| Formula | System | Theory | Remark | Energy of the K conduction-band valley above the conduction-band minimum (undoped host) [eV] | Doping-induced change in the energy of the K electron valley above the conduction band edge [eV] |
|---|---|---|---|---|---|
| 2H-MoS2 (P63/mmc) with a substitutional Te_S density of 7.7×10²⁰ cm⁻³ (2.08% of the S sublattice) | ordered uncharged dopants in a bulk layered crystal, r2SCAN+rVV10-optimized lattice of the undoped material, spin-orbit effects ignored | LAK on r²SCAN+rVV10 geometries | not checked against measurements | 0.039 | 0.052 |